An In atom (bonded to 6 O; 4.00 Å from the defect) at interstitial H (charge -1; as H on metal; nearest metals Ga at 1.7 Å, In at 2.0 Å, Ga at 3.3 Å, In at 3.3 Å and In at 3.4 Å) in a-InGaO (In:Ga = 1:1) was studied in HSE06 on r2SCAN geometries (remark: such values missed their lab check, which had only other elements; a learned potential made the glass; usually not the lowest form at this charge), where its indium-115 quadrupolar coupling C_Q equals -90 MHz.
An In atom (bonded to 6 O; 2.72 Å from the defect) at interstitial H (charge +1; as a hydroxyl; nearest metals Zn at 2.4 Å, In at 2.6 Å, In at 2.7 Å, Ga at 2.9 Å and In at 3.4 Å) in amorphous InGaZnO$_4$ with a low mass density of 5.53 g cm⁻³ was studied in LAK on r2SCAN geometries (remark: such values missed their lab check, which had only other elements; a learned potential made the glass; includes a lasting rearrangement of the glass), where its indium-115 quadrupolar coupling C_Q equals 297 MHz.
An In atom (bonded to 6 O; to 5 O without the defect; 3.88 Å from the defect) at an O vacancy (charge 0; the missing O was bonded to 3 In; nearest metals In at 1.9 Å, In at 2.0 Å, In at 2.3 Å, In at 3.5 Å and In at 3.8 Å) in amorphous 10:1:1 indium-gallium-zinc oxide was studied in r²SCAN (remark: such values missed their lab check, which had only other elements; a learned potential made the glass; it may ionize in a larger cell), where its indium-115 quadrupolar coupling C_Q equals -127 MHz and its EFG asymmetry parameter η equals 0.83.
An In atom (bonded to 5 O; 2.88 Å from the defect) at an O vacancy holding two H (charge +2; as one H on metal and a hydroxyl; the missing O was bonded to 3 In; nearest metals In at 2.1 Å, In at 2.2 Å, In at 2.9 Å, Zn at 3.5 Å and In at 3.6 Å) in a-InZnO (In:Zn = 1:5) was studied in r²SCAN (remark: such values missed their lab check, which had only other elements; a learned potential made the glass), where its indium-115 quadrupolar coupling C_Q equals 270 MHz and its EFG asymmetry parameter η equals 0.28.
An In atom (bonded to 5 O; 3.08 Å from the defect) at an O vacancy holding one H (charge -1; as H on metal; the missing O was bonded to 3 Ga; nearest metals Ga at 1.5 Å, Ga at 1.6 Å, Ga at 2.1 Å, Ga at 2.7 Å and Ga at 3.4 Å) in amorphous 1:4:1 indium-gallium-zinc oxide was studied in LAK on r2SCAN geometries (remark: such values missed their lab check, which had only other elements; a learned potential made the glass; metals trap two of the electrons, and in HSE06 such forms are almost never as stable as charge +1), where its indium-115 quadrupolar coupling C_Q equals 289 MHz.
Within LAK on r2SCAN geometries, an In atom (bonded to 5 O; 2.76 Å from the defect) at interstitial H (charge +1; as a hydroxyl; nearest metals In at 2.3 Å, In at 2.6 Å, Zn at 2.6 Å, In at 2.6 Å and In at 2.8 Å) in amorphous In-Ga-Zn oxide (In:Ga:Zn = 4:1:1) (remark: such values missed their lab check, which had only other elements; a learned potential made the glass) is found to have an indium-115 quadrupolar coupling C_Q of -159 MHz.
An In atom (bonded to 5 O at 2.07 to 2.26 Å) in am-In$_2$O$_3$ (defect-free, melt-quenched sample 1) was studied in HSE06 on r2SCAN geometries (remark: such values missed their lab check, which had only other elements; a learned potential made the glass), where its indium-115 quadrupolar coupling C_Q equals 182 MHz.
An In atom (bonded to 5 O; 3.50 Å from the defect) at an O vacancy holding one H (charge +1; as H on metal; the missing O was bonded to 2 In and 2 Zn; nearest metals Zn at 2.0 Å, In at 2.2 Å, In at 2.2 Å, Zn at 2.5 Å and Zn at 3.5 Å) in amorphous 2:1:1 indium-gallium-zinc oxide was studied in LAK on r2SCAN geometries (remark: such values missed their lab check, which had only other elements; a learned potential made the glass), where its indium-115 quadrupolar coupling C_Q equals -155 MHz.
An In atom (bonded to 6 O at 2.08 to 2.30 Å) in amorphous 2:3:1 indium-gallium-zinc oxide (defect-free, melt-quenched sample 1) was studied in LAK on r2SCAN geometries (remark: such values missed their lab check, which had only other elements; a learned potential made the glass), where its indium-115 quadrupolar coupling C_Q equals -273 MHz.
Within r²SCAN, an In atom (neighbours O at 2.05, 2.07, 2.09 and 2.11 Å; H at 1.93 Å; nearest metal Zn at 3.11 Å; 1.93 Å from the defect) at interstitial H (charge -1; as H on metal; nearest metals In at 1.9 Å, In at 2.3 Å, Zn at 2.6 Å, Zn at 2.9 Å and In at 3.2 Å) in a-InZnO (In:Zn = 5:1) (remark: such values missed their lab check, which had only other elements; a learned potential made the glass; usually not the lowest form at this charge) is found to have an indium-115 quadrupolar coupling C_Q of 214 MHz and an EFG asymmetry parameter η of 0.36.
Within r²SCAN, an In atom (bonded to 5 O; 2.87 Å from the defect) at an O vacancy holding one H (charge +1; as H on metal; the missing O was bonded to 1 In and 2 Ga; nearest metals Ga at 1.9 Å, In at 2.0 Å, Ga at 2.9 Å, In at 3.1 Å and Zn at 3.3 Å) in amorphous 1:2:1 indium-gallium-zinc oxide (remark: such values missed their lab check, which had only other elements; a learned potential made the glass; includes a lasting rearrangement of the glass) is found to have an indium-115 quadrupolar coupling C_Q of 211 MHz and an EFG asymmetry parameter η of 0.42.
Within HSE06 on r2SCAN geometries, an In atom (bonded to 5 O; 3.45 Å from the defect) at an O vacancy (charge 0; the missing O was bonded to 1 In and 2 Ga; nearest metals Ga at 1.6 Å, In at 1.7 Å, Ga at 2.4 Å, Zn at 2.6 Å and In at 3.4 Å) in amorphous 3:1:1 indium-gallium-zinc oxide (remark: such values missed their lab check, which had only other elements; a learned potential made the glass) is found to have an indium-115 quadrupolar coupling C_Q of -232 MHz.
An In atom (bonded to 6 O; 2.99 Å from the defect) at interstitial H (charge -1; as a hydroxyl; nearest metals Ga at 2.3 Å, In at 2.6 Å, Ga at 2.7 Å, In at 3.0 Å and Ga at 3.5 Å) in a-InGaO (In:Ga = 2:1) was studied in r²SCAN (remark: such values missed their lab check, which had only other elements; a learned potential made the glass; it may ionize in a larger cell; metals trap two of the electrons, and in HSE06 such forms are almost never as stable as charge +1; includes a lasting rearrangement of the glass), where its indium-115 quadrupolar coupling C_Q equals 227 MHz and its EFG asymmetry parameter η equals 0.81.
Within HSE06 on r2SCAN geometries, an In atom (bonded to 5 O; to 6 O without the defect; 2.27 Å from the defect) at an O vacancy holding one H (charge +1; as H on metal; the missing O was bonded to 4 In; nearest metals In at 1.9 Å, In at 2.3 Å, In at 2.3 Å, In at 2.4 Å and In at 3.8 Å) in amorphous 5:1:6 indium-gallium-zinc oxide (remark: such values missed their lab check, which had only other elements; a learned potential made the glass) is found to have an indium-115 quadrupolar coupling C_Q of 192 MHz.
Within HSE06 on r2SCAN geometries, an In atom (bonded to 5 O; 3.23 Å from the defect) at interstitial H (charge +1; as a hydroxyl; nearest metals Zn at 2.4 Å, Zn at 2.6 Å, Zn at 2.6 Å, In at 2.7 Å and Zn at 2.8 Å) in a-InZnO (In:Zn = 1:2) (remark: such values missed their lab check, which had only other elements; a learned potential made the glass) is found to have an indium-115 quadrupolar coupling C_Q of -197 MHz.
Within LAK on r2SCAN geometries, an In atom (bonded to 4 O; to 5 O without the defect; 3.11 Å from the defect) at an O vacancy holding one H (charge +1; as H on metal; the missing O was bonded to 2 In, 1 Ga and 1 Zn; nearest metals Ga at 1.9 Å, Zn at 2.5 Å, In at 2.7 Å, In at 3.1 Å and In at 3.6 Å) in amorphous 3:2:1 indium-gallium-zinc oxide (remark: such values missed their lab check, which had only other elements; a learned potential made the glass; the sign means little, as η is near 1) is found to have an indium-115 quadrupolar coupling C_Q of 195 MHz.